First-principles data

Compound  Space group  System  Functional  Remark  Result
LaFeAl4  Pmma  (001) surface, 20.7 Å film  r2SCAN  -  surface formation energy 1.20 J/m2
Ca<sub>5</sub>Pb<sub>3</sub>Zn  #193  (11-20) face, 9.4 Å film  LDA  doubtful: it includes the strain energy of another functional's geometry  surface formation energy 1.01 J/m2
As<sub>2</sub>TiZr  #186  -  PBEsol  -  minimum optical phonon frequency ω<sub>min</sub> at the Γ point (imaginary modes negative) 103.0 cm⁻¹
AgLaSeTe  #14  substitutional Co on the Ag site, 12.5% Co  r2SCAN  -  net spin magnetic moment per cell 2 μB; largest single-site spin moment (m<sub>max</sub>) 1.887 μB